{"formula": "Ba2AgZn4Al3", "sg": "#115", "case": "cadmium on the silver site, 1 of 4 replaced", "xc": "r2SCAN+rVV10", "substitution energy [eV]": -0.07}
{"formula": "double perovskite Sr2AlTaO6", "sg": "Fm-3m", "case": "Ca substituting for Sr, 1 in 8", "xc": "optB88-vdW", "remark": "doubtful: it includes the strain energy of another functional's geometry", "substitution energy [eV]": 0.43}
{"formula": "hafnium pentatelluride (HfTe5)", "sg": "#63", "case": "scandium on the hafnium site, 1 of 6 replaced", "xc": "rVV10", "remark": "doubtful", "substitution energy [eV]": -0.43}
{"formula": "Sr2AuZn4Sn3", "sg": "#21", "case": "cadmium on the zinc site (site 2 of 3), 1 of 12 replaced", "xc": "rev-vdW-DF2", "remark": "doubtful: it includes the strain energy of another functional's geometry", "substitution energy [eV]": 0.07}
{"formula": "ordered Hf0.75Zr0.25S1.75Se0.25", "sg": "#156", "case": "antimony on the hafnium site (site 2 of 3), 1 of 12 replaced", "xc": "r2SCAN+rVV10+SOC", "remark": "doubtful: it includes the strain energy of another functional's geometry", "substitution energy [eV]": 4.79}
{"formula": "Cr23C6", "sg": "#225", "case": "rhodium on the chromium site (3-fold site), 1 of 23 replaced", "xc": "MS0", "remark": "doubtful: it includes the strain energy of another functional's geometry", "substitution energy [eV]": 0.71}
{"formula": "Bi4Ta2O11", "sg": "#2", "case": "zirconium on the tantalum site (site 1 of 2), 1 of 4 replaced", "xc": "TM", "remark": "doubtful: it includes the strain energy of another functional's geometry", "substitution energy [eV]": 0.24}
{"formula": "Au5Cu3Sn8", "sg": "#156", "case": "aluminum on the tin site (site 6 of 8), 1 of 24 replaced", "xc": "DFT (PBEsol)", "substitution energy [eV]": 0.03}
{"formula": "ordered Ba0.5Sr0.5RuO3", "sg": "#121", "case": "niobium on the ruthenium site, 1 of 6 replaced", "xc": "r2SCAN meta-GGA", "substitution energy [eV]": -6.71}
{"formula": "V3W5", "sg": "Im-3m", "case": "Nb substituting for W (next to 6 V and 2 W), 1 in 20", "xc": "r2SCAN meta-GGA", "substitution energy [eV]": 0.28}
{"formula": "MgH4O2I2", "sg": "#12", "case": "tellurium on the iodine site, 1 of 6 replaced", "xc": "DFT-LDA", "remark": "doubtful: it includes the strain energy of another functional's geometry", "substitution energy [eV]": 2.81}
{"formula": "V7Co", "sg": "#229", "case": "molybdenum on the vanadium site (next to 8 V), 1 of 28 replaced", "xc": "r2SCAN+rVV10", "substitution energy [eV]": -0.25}
{"formula": "Sc4Si3", "sg": "#220", "case": "carbon on the silicon site, 1 of 12 replaced", "xc": "SevenNet-l3i5 (machine-learned potential)", "substitution energy [eV]": 1.43}
{"formula": "W2RuNi", "sg": "#123", "case": "copper on the ruthenium site, 1 of 8 replaced", "xc": "MACE-MPA-0 (machine-learned potential)", "substitution energy [eV]": 0.86}
{"formula": "Ta5In", "sg": "#12", "case": "molybdenum on the tantalum site (site 1 of 3), 1 of 20 replaced", "xc": "DFT (PBEsol)", "substitution energy [eV]": -0.06}
{"formula": "rhombohedral lanthanum aluminium oxide", "sg": "#167", "case": "tungsten on the lanthanum site, 1 of 8 replaced", "xc": "HSE06 hybrid DFT", "remark": "doubtful: it includes the strain energy of another functional's geometry", "substitution energy [eV]": 9.06}
{"formula": "cubic boron monoarsenide", "case": "antimony on the boron site, 1 of 27 replaced", "xc": "r2SCAN+rVV10", "remark": "doubtful: it includes the strain energy of another functional's geometry", "substitution energy [eV]": 5.77}
{"formula": "SrP", "sg": "#189", "case": "selenium on the phosphorus site (site 1 of 2), 1 of 18 replaced", "xc": "r2SCAN meta-GGA", "substitution energy [eV]": -0.44}
{"formula": "Fr2LuAgBr6", "sg": "#139", "case": "chlorine on the bromine site, 1 of 18 replaced", "xc": "DFT (PBEsol)", "substitution energy [eV]": -0.32}
{"formula": "Sc3Cu2Al7", "sg": "#12", "case": "germanium on the aluminum site (6-fold site), 1 of 21 replaced", "xc": "DFT (PBEsol)", "substitution energy [eV]": 0.04}
{"formula": "CrB-type nickel monoboride", "case": "bromine on the boron site, 1 of 12 replaced", "xc": "r2SCAN meta-GGA", "substitution energy [eV]": 6.79}
{"formula": "In2Al5As7", "sg": "#160", "case": "lead on the indium site (site 1 of 2), 1 of 6 replaced", "xc": "MACE-MPA-0 (machine-learned potential)", "substitution energy [eV]": 1.08}
{"formula": "Sr2MnS2F2", "sg": "#115", "case": "iron on the manganese site, 1 of 4 replaced", "xc": "HSE06 hybrid DFT", "remark": "doubtful: it includes the strain energy of another functional's geometry", "substitution energy [eV]": 0.84}
{"formula": "V2NiSi2", "sg": "C2/m", "case": "Fe substituting for Ni, 1 in 6", "xc": "DFT-LDA", "remark": "doubtful: it includes the strain energy of another functional's geometry", "substitution energy [eV]": 0.61}
{"formula": "YZnSn", "sg": "P63/mmc", "case": "Pb substituting for Sn, 1 in 12", "xc": "r2SCAN meta-GGA", "substitution energy [eV]": 0.42}
{"formula": "Ir8In", "sg": "#139", "case": "cobalt on the iridium site (next to 2 In and 10 Ir), 1 of 24 replaced", "xc": "r2SCAN meta-GGA", "substitution energy [eV]": -0.14}
{"formula": "Co2HfSi2", "sg": "#139", "case": "gallium on the cobalt site, 1 of 10 replaced", "xc": "r2SCAN meta-GGA", "substitution energy [eV]": 1.87}
{"formula": "BaCaZnBi2", "sg": "#36", "case": "tin on the bismuth site (8-fold site), 1 of 12 replaced", "xc": "HSE06 hybrid DFT", "substitution energy [eV]": 1.01}
{"formula": "K3AuSn4", "sg": "#59", "case": "bismuth on the tin site (site 2 of 2), 1 of 16 replaced", "xc": "rVV10", "remark": "doubtful: it includes the strain energy of another functional's geometry", "substitution energy [eV]": 0.14}
{"formula": "dihafnium silicide (Hf2Si)", "sg": "#140", "case": "lead on the hafnium site, 1 of 16 replaced", "xc": "HSE06 hybrid DFT", "remark": "doubtful: it includes the strain energy of another functional's geometry", "substitution energy [eV]": 2.49}
{"formula": "M'-lutetium orthotantalate", "sg": "#13", "case": "niobium on the lutetium site, 1 of 4 replaced", "xc": "HSE06 hybrid DFT", "remark": "doubtful: it includes the strain energy of another functional's geometry", "substitution energy [eV]": 4.43}
{"formula": "wurtzite gallium mononitride", "case": "cobalt on the gallium site, 1 of 18 replaced", "xc": "r2SCAN meta-GGA", "remark": "doubtful: the run may have ended in a false, metastable or unconverged electronic or spin state", "substitution energy [eV]": 2.85}